Computed values

tetragonal rubidium cobalt oxide (RbCoO2) (I-42d, No. 122) by HSE06 => net spin moment 0.00 μ_B/atom